At the r2SCAN level, NaBa₂CoN₃ (space group P2₁/m) shows a theoretical density of 4.28 g/cm³, a ΔE vs. competing phases of 93 meV atom⁻¹ and a cohesive energy of the solid of 3.90 eV atom⁻¹.
According to r2SCAN, Hf₃Nb₂Sb₃ (space group C2/m) has an elongation of the equilibrium crystal habit of 1.08, a flatness of the equilibrium crystal shape of 1.28, an area-averaged γ of the equilibrium crystal shape (ECS) of 1.09 J m⁻², a 5 nm particle formation energy of -0.235 eV atom⁻¹ and a Wadell sphericity of the Wulff polyhedron of 0.93.
At the r2SCAN level, Bi₂NiO₄ (space group P4₂/mbc) shows a theoretical density of 8.15 g/cm³, a ΔE vs. competing phases of 34 meV atom⁻¹ and a cohesive energy of the solid of 4.16 eV atom⁻¹.
At the r2SCAN level, CaNb₃C₃ (space group I4₁32) shows a mean atomic volume of 13.8 Å³ per atom.
According to r2SCAN, CsPt₄Si₄ (space group I4/m) has a modulus of rigidity of 60 GPa and a Young's modulus (Y) of 156 GPa.
According to r2SCAN, SrRu₂O₈ (space group I4̄) has a bulk elastic modulus of 30 GPa.
According to r2SCAN, Ni₅Zn₄Ge₂ (space group Immm) has a heat of formation of -0.22 eV atom⁻¹.
At the r2SCAN level, ScInAl₂O₆ (space group Pna2₁) shows a total magnetic moment per atom of 0.00 μB per atom.
Experiment gives MoO3 (orthorhombic, Pnma) a formation enthalpy of -745 kJ/mol (298 K). According to SCAN, molybdenum trioxide (space group I23) has a heat of formation of -2.08 eV atom⁻¹.
When GeS2 (orthorhombic, Fdd2) is measured, the density is 2.94 g/cm³ (287 K). When GeS2 (phase not stated) is measured, the cohesive energy is 3.63 eV per atom (heats of formation). According to r2SCAN+rVV10, germanium disulfide-II has a theoretical density of 3.25 g/cm³, a ΔE vs. competing phases of -118 meV atom⁻¹ and a cohesive energy of the solid of 3.80 eV atom⁻¹.
According to r2SCAN, a (201) slab of Ca₆HfO₈ (space group Cmmm) has a surface formation energy of 0.82 J m⁻².
According to r2SCAN+rVV10, In2Nb3HS6 (space group P-3c1) has a theoretical density of 4.77 g/cm³, a ΔE vs. competing phases of 29 meV atom⁻¹, a cohesive energy of the solid of 4.88 eV atom⁻¹ and a N(EF) of 0.08 per eV per atom.
According to r2SCAN, AcPt₄In (space group F4̄3m) has a mean atomic volume of 19.7 Å³ per atom.
When SiTe2 (CdI2 type, P-3m1) is measured, the density is 4.39 g/cm³ (pycnometry). At the r2SCAN+rVV10 level, silicon ditelluride (space group Ibam) shows a theoretical density of 4.54 g/cm³, a ΔE vs. competing phases of 32 meV atom⁻¹ and a cohesive energy of the solid of 3.33 eV atom⁻¹.
According to r2SCAN+U, a (101̄4) slab of NiTh(BO₃)₂ (space group R3̄) has a surface formation energy of 0.82 J m⁻².
According to r2SCAN, Zr₂MoSi₂ (space group P4/mbm) has a total magnetic moment per atom of 0.00 μB per atom.
According to HSE06, ZnIn₂TiO₆ (space group Pmmn) has a calculated band gap of 3.68 eV.
According to r2SCAN, In₂GaAlO₆ (space group P1̄) has a mean atomic volume of 12.1 Å³ per atom.
According to r2SCAN, a (100) slab of Mg₁₀Ni₃O₁₆ (space group C2/m) (spin polarization neglected) has a surface formation energy of 2.02 J m⁻².
According to G0W0@r2SCAN (with r2SCAN's spin-orbit coupling added), Y₂Sc₂O₄(OH)₂Se (space group Cmmm) has a calculated direct bandgap Eg,dir (G0W0 with SOC) of 3.70 eV and a calculated ΔEg (direct minus fundamental, SOC-corrected G0W0) of 0.50 eV.
At the r2SCAN level, Ga₂Si₂O₇ (space group Fdd2) shows a theoretical density of 4.28 g/cm³ and a cohesive energy of the solid of 5.71 eV atom⁻¹.
According to r2SCAN, a (101̄1) slab of Ti₂ZnO (space group P6₃/mmc) has a surface formation energy of 1.46 J m⁻².
According to r2SCAN, Zr₅O₂ (space group C2/c) has a theoretical density of 6.77 g/cm³, a ΔE vs. competing phases of 6 meV atom⁻¹, a cohesive energy of the solid of 6.59 eV atom⁻¹ and a N(EF) of 0.34 per eV per atom.
According to r2SCAN+U, AlTi₃O₈ (space group P4̄m2) has a modulus of rigidity of 61 GPa and a Young's modulus (Y) of 166 GPa.